{"compound": "bixbyite In2O3", "space_group": "Ia-3", "system": "Zn on the In site paired with N on the O site, charge +3, C1 symmetry", "method": "PBEsol at r²SCAN's lattice", "mean distance from N to 2 O neighbours (for the defect's N) [Å]": 1.339}
{"compound": "monoclinic ZrO2", "system": "N on the O site paired with Ca on the Zr site, charge +3, at a 3-fold site of O, C1 symmetry", "method": "RPBE at r²SCAN's lattice", "remark": "the structure may be metastable in r2SCAN", "mean distance from N to 2 O neighbours (for the defect's N) [Å]": 1.277}